With rev-vdW-DF2, we obtain for adsorbed MoBr4 on Mo(110) with preadsorbed Al at 14.3 atoms/nm² (A = 1.12 nm²) (remark: this method missed its lab check on clean surfaces; it may split as it lands) an E_ads (negative if bound) of -3.78 eV.

Calculations on an O atom (neighbours Zn at 1.90 Å (which has 3 O), Zn at 1.90 Å (4 O), In at 2.06 Å (6 O); 3.2 Å from the defect) at an O vacancy with one H 3.2 Å away (charge -1; as H on metal; the missing O was bonded to 1 In, 1 Ga and 1 Zn; the metals nearest to the vacant site are In at 1.7 Å, In at 2.0 Å, In at 2.3 Å, Zn at 2.3 Å and Zn at 3.7 Å) in a-InGaZnO (In:Ga:Zn = 5:1:6) with HSE06 on r²SCAN geometries (remark: such values missed their lab check; a learned potential made the glass; the structure isn't a minimum in HSE06; metals trap two of the electrons, and in HSE06 such forms are almost never as stable as charge +1) yield a C_Q(¹⁷O) of 4.58 MHz and an asymmetry ηQ of the quadrupole coupling tensor of 0.55.

With hybrid DFT (HSE06), we obtain for C_O with added H near the a-Al2O3/a-In3GaZn2O8 interface (distance from interface 1 into the amorphous In3GaZn2O8: 2.3 Å) (remark: one site in one model; a metastable level; includes a wider rearrangement of the stack; its depth differs with its charge; this method missed its lab check) a thermodynamic transition level ε(+4/+3) relative to the valence band maximum of amorphous In3GaZn2O8 of 1.23 eV.

With HISS, we obtain for a Si₂O≡Si• centre near the interface of SiO2 on Si0.75Ge0.25(001) pseudomorphically strained to Si (0.7 Å into the Si0.75Ge0.25 from interface 2, total charge +1, reaction: Si-H → bare Si + H on a nearby anion) (remark: one path at one site in one model; the same calculation in HSE06 missed its lab check) a transition-state energy relative to the neutral passivated site and a hole at the valence-band top of Si0.75Ge0.25 of 1.99 eV and a product-state energy relative to the isolated neutral passivated site and a hole at the top of the Si0.75Ge0.25 valence band of 1.87 eV.

Calculations on vanadium trialuminide in I4/mmm (D0₂₂, shear (010)/[100], all other stress components relaxed) with DFT (r2SCAN) (remark: this method missed its lab check) yield an ideal shear strength τ_max (first peak of true stress vs. strain) of 25.1 GPa and a theoretical strength as a fraction of the shear modulus (τth/μ) of 0.168.

With one-shot HSE06 on r²SCAN+rVV10 orbitals and geometries, we obtain for a free-standing (-111) film of 6 cation layers cut from monoclinic (P21/c) ZrO2 (bare, doped with 2 Lu for Zr and 1 O vacancy per 44 Å² cell, dopants in the middle layers) (remark: not checked against measurements) a Lu doping energy relative to bixbyite Lu2O3 as reactant and monoclinic ZrO2 as product of 0.645 eV per Lu.

Calculations on a T-phase (P42/nmc) ZrO2 (100) film with 8 layers of metal ions and vacuum on both sides (orientation given for a 3.6 × 3.6 × 5.2 Å bulk cell, excess oxygen bound as peroxide, 3 O per 37 Å² cell on each surface) with r²SCAN+rVV10 (remark: not checked against measurements; it may have no barrier to the lower form; only metastable) yield a mean bond length of peroxide O bound to 3 cations (at the face with the lower vacuum level) of 2.18 Å and a mean Bader charge of peroxide O bound to 3 cations (at the face with the lower vacuum level) of -0.79 e.

Calculations on Re on Ga's site in InGaZnO4 in P2/m (Ga and Zn ordered in rows, charge +2, spin 1, about Cs symmetry, nucleus: Zn with 4 O at 1.93 to 2.07 Å, 3.29 Å from the atom with the most spin, mean of 2 alike) with hybrid DFT (HSE06) yield a ⁶⁷Zn quadrupolar coupling constant CQ of 14.6 MHz, an asymmetry of the EFG tensor of 0.58, a local spin population from Voronoi analysis of 0.005 electrons, a local s-channel spin population (PAW-sphere projection) of 0.003 electrons and an integrated p spin density inside the atomic PAW sphere of 0.002 electrons.

Calculations on platinum atoms randomly occupying copper lattice sites in copper in Fm-3m (N_defects/N_sites = 2.9/100, static ions, directional average) with PBEsol + Kubo-Greenwood (remark: spin-orbit coupling, which is left out, would probably raise it) yield a residual electrical resistivity of 4.2 μΩ-cm and a residual electrical resistivity normalized by defect concentration of 1.5 μΩ cm per % of sites.

With CCSD(T)//ωB97X-D3(BJ), we obtain for the gas-phase dissociative ionization e⁻ + Ta(NtBu)(NH2) → Ta(NH2) + NtBu⁺ (rearranged) + 2 e⁻ (remark: not checked against measurements; spin-contaminated) a 0 K thermochemical threshold energy of 12.26 eV.

Calculations on a cobalt-for-titanium substitution in antiferrodistortive strontium titanium oxide (charge -1, spin 2, about C1 symmetry, nucleus: Ti with 6 O at 1.87 to 2.04 Å, 3.88 Å from the atom with the most spin) with DD-PBE0 on HSE06 geometries (remark: not checked against measurements; the ground state is unsure; some of the distortion may be the host's own) yield a quadrupole coupling constant eQV_zz/h for titanium-47 of -13.6 MHz.

Calculations on Si on C's site next to a vacancy of C in 4H-SiC in P63mc (on the hexagonal site of C and the quasi-cubic site of C, net spin 0 μB at charge 0 and 1 μB at charge -1) with hybrid DFT (HSE06) yield a charge-state transition level (0/1−) referenced to the VBM of 2.75 eV and a charge-state transition level (0/1−) under the CBM of 0.39 eV.